tetragonal perovskite lead titanate (+1.5% axial strain in the [110] direction) was studied in PBE, where its calculated Eg (direct) equals 2.936 eV.